Task: estimate the r2SCAN+rVV10 result for cubic CrMnSb (chromium manganese antimonide) (F-43m).
Answer: ΔEf -0.09 eV atom⁻¹

Q: What does DFT-r2SCAN give for tetragonal Li2RaEuH6 (lithium radium europium hydride) (P4/mmm)?
A: The ΔEf is -0.56 eV atom⁻¹.

Task: estimate the r2SCAN+rVV10 result for KCaBi (Pnma).
Answer: ΔEf -0.87 eV atom⁻¹

Task: estimate the r2SCAN+rVV10 result for orthorhombic BaHgGeSe4 (Ama2).
Answer: ΔEf -0.95 eV atom⁻¹

Task: estimate the DFT-r2SCAN result for MgIn (P-6m2).
Answer: ΔEf -0.08 eV atom⁻¹

Task: estimate the DFT-HSE06 result for RbSrYF6 (P-6).
Answer: ΔEf -3.89 eV atom⁻¹

Q: What does DFT-r2SCAN give for orthorhombic SmCrC2 (samarium chromium carbide) (Amm2)?
A: The ΔEf is -0.23 eV atom⁻¹.

Task: estimate the DFT-r2SCAN result for tetragonal Na5Mn24O48 (sodium manganese oxide) (P4/m).
Answer: ΔEf -2.05 eV atom⁻¹

Task: estimate the HSEsol result for Cd2GeS4 (I-4).
Answer: ΔEf -0.59 eV atom⁻¹

Task: estimate the DFT-PBE result for tetragonal Ta-W-Ni compound Ta2W2Ni (I4/mmm).
Answer: ΔEf -0.04 eV atom⁻¹

Q: What does r2SCAN+U give for BeMn3O4 (P-43m)?
A: The ΔEf is -2.16 eV atom⁻¹.

Task: estimate the DFT-r2SCAN result for Ca2Ir3Si (P63/mmc).
Answer: ΔEf -0.66 eV atom⁻¹

Q: What does DFT-r2SCAN give for tetragonal K2AgSbS4 (I-4)?
A: The ΔEf is -0.77 eV atom⁻¹.

Q: What does DFT-HSE06 give for orthorhombic AcFeO3 (actinium iron oxide) (Imma)?
A: The ΔEf is -2.72 eV atom⁻¹.

Task: estimate the r2SCAN+rVV10 result for MgAl2S4 (R3m).
Answer: ΔEf -1.23 eV atom⁻¹

Q: What does r2SCAN+rVV10 give for GdBi (Fm-3m)?
A: The ΔEf is -1.10 eV atom⁻¹.

Task: estimate the DFT-r2SCAN result for orthorhombic LiBC3 (Cmmm).
Answer: ΔEf -0.22 eV atom⁻¹

Q: What does DFT-r2SCAN give for cubic Lu-Ni-Zn compound Lu7Ni8Zn14 (Fm-3m)?
A: The ΔEf is -0.36 eV atom⁻¹.

Q: What does DFT-PBE give for tetragonal Mn3RhB (manganese rhodium boride) (P4mm)?
A: The ΔEf is 0.07 eV atom⁻¹.

Q: What does r2SCAN+U give for Cs2Fe(SO4)F2 (P-1)?
A: The ΔEf is -2.20 eV atom⁻¹.

Q: What does DFT-r2SCAN give for ScPtSi (P-62m)?
A: The ΔEf is -1.22 eV atom⁻¹.

Task: estimate the DFT-PBE result for monoclinic PdCl2 (palladium chloride) (C2/m).
Answer: ΔEf -0.51 eV atom⁻¹
Measurements on PdCl2 (phase not stated) find a formation enthalpy of -0.59828 eV/atom (298 K).

Q: What does r2SCAN+rVV10 give for orthorhombic AlOCl (Pca21)?
A: The ΔEf is -2.66 eV atom⁻¹.
In the lab, AlOCl (orthorhombic) shows a formation enthalpy of -793.3 kJ/mol (298 K).

Q: What does DFT-HSE06 give for La2Mn2SiO7 (P-421m)?
A: The ΔEf is -2.89 eV atom⁻¹.

Q: What does DFT-r2SCAN give for tetragonal Hf-Ir-Pt compound Hf3Ir2Pt7 (P4/mmm)?
A: The ΔEf is -1.08 eV atom⁻¹.

Task: estimate the DFT-r2SCAN result for tetragonal NaCa2ZrF8 (sodium calcium zirconium fluoride) (P4/mmm).
Answer: ΔEf -3.85 eV atom⁻¹

Q: What does DFT-r2SCAN give for Heusler Pd2TiIn?
A: The ΔEf is -0.62 eV atom⁻¹.

Task: estimate the DFT-r2SCAN result for SrMnIrO6 (P-31c).
Answer: ΔEf -1.80 eV atom⁻¹

Task: estimate the DFT-HSE06 result for monoclinic Al(SO4)F (C2/c).
Answer: ΔEf -2.28 eV atom⁻¹

Q: What does r2SCAN+rVV10 give for tetragonal Ag3NbSe4 (silver niobium selenide) (I-42m)?
A: The ΔEf is -0.37 eV atom⁻¹.

Q: What does DFT-PBE give for tetragonal ThB4 (thorium boride) (P4/mbm)?
A: The ΔEf is -0.62 eV atom⁻¹.
Measurements on ThB4 (P4/mbm) find a formation enthalpy of -217 kJ/mol (298 K).

Q: What does DFT-r2SCAN give for cubic Sr-Tl compound SrTl (Pm-3m)?
A: The ΔEf is -0.52 eV atom⁻¹.